DFT results

Task: estimate the DFT-HSE06 result for AlP (P4_2/mnm).
Answer: wavenumber of the lowest-lying optical phonon at the Brillouin zone centre (negative if imaginary) 53.64 cm^-1

Task: estimate the PET-OMAD-S (machine-learned potential) result for Ga2AlSbTe3 (Cm) (on the lattice of Ga2AlAsTe3).
Answer: wavenumber of the lowest-lying optical phonon at the Brillouin zone centre (negative if imaginary) 28.06 cm^-1

Task: estimate the DFT-PBEsol result for ordered AlP0.5Sb0.5 (R3m) (at 1 GPa).
Answer: wavenumber of the lowest-lying optical phonon at the Brillouin zone centre (negative if imaginary) 39.12 cm^-1, average lattice thermal conductivity at room temperature 17.50 W m⁻¹ K⁻¹, lattice contribution to the thermal conductivity normal to the c axis at room temperature 21.21 W m⁻¹ K⁻¹ and directionally averaged lattice thermal conductivity at room temperature without isotope scattering 17.64 W m⁻¹ K⁻¹

Q: What does DFT-r2SCAN give for zinc-blende AlN (-1.5% uniaxial strain along [111])?
A: The wavenumber of the lowest-lying optical phonon at the Brillouin zone centre (negative if imaginary) is 674.0 cm^-1, the average lattice thermal conductivity at room temperature is 327.3 W m⁻¹ K⁻¹, the lattice contribution to the thermal conductivity normal to the c axis at room temperature is 321.8 W m⁻¹ K⁻¹, the lattice thermal conductivity parallel to c (300 K) is 338.2 W m⁻¹ K⁻¹ and the directionally averaged lattice thermal conductivity at room temperature without isotope scattering is 327.9 W m⁻¹ K⁻¹.
As measured, unstrained AlN (2H, P63mc) has a thermal conductivity of 2.85 W/(cm K), or 285 W/(m K). As measured, unstrained AlN (P63mc) has a thermal conductivity of 260 W/(m K) (substrate ceramic) and a thermal conductivity of 170 W/(m K) (packaging material).

Task: estimate the MACE-MPA-0 (machine-learned potential) result for ordered Sn0.6Ge0.2Si0.2 (R3m).
Answer: wavenumber of the lowest-lying optical phonon at the Brillouin zone centre (negative if imaginary) 23.10 cm^-1

Task: estimate the DFT-PBEsol result for Ba5SrS2Se4 (C2/m).
Answer: wavenumber of the lowest-lying optical phonon at the Brillouin zone centre (negative if imaginary) 60.50 cm^-1

Task: estimate the DFT-PBEsol result for Cu2SnTe3 (Imm2) (+2% biaxial strain in the (010) plane).
Answer: wavenumber of the lowest-lying optical phonon at the Brillouin zone centre (negative if imaginary) 46.92 cm^-1

Task: estimate the DFT-PBEsol result for MgIr3 (Imm2) (-1.5% biaxial strain in the (001) plane).
Answer: wavenumber of the lowest-lying optical phonon at the Brillouin zone centre (negative if imaginary) 123.6 cm^-1

Task: estimate the DFT-PBEsol result for Sc2AuGa3 (P3m1).
Answer: wavenumber of the lowest-lying optical phonon at the Brillouin zone centre (negative if imaginary) 96.12 cm^-1

Q: What does GFN1-xTB (tight binding) give for VTi2SiC4 (P3m1) (-1.5% uniaxial strain along [11-20])?
A: The wavenumber of the lowest-lying optical phonon at the Brillouin zone centre (negative if imaginary) is 73.26 cm^-1.

Task: estimate the DFT-PBEsol result for KBa2O6At (R-3).
Answer: wavenumber of the lowest-lying optical phonon at the Brillouin zone centre (negative if imaginary) 55.07 cm^-1, mean high-frequency relative permittivity 3.865, mean long-wavelength refractive index 1.966 and birefringence (ne − no) 0.002

Task: estimate the DFT-r2SCAN result for HfPb2GeO8 (Cmm2) (on the lattice of HfSn2GeO8).
Answer: wavenumber of the lowest-lying optical phonon at the Brillouin zone centre (negative if imaginary) -65.93 cm^-1, mean high-frequency relative permittivity 4.939 and mean long-wavelength refractive index 2.222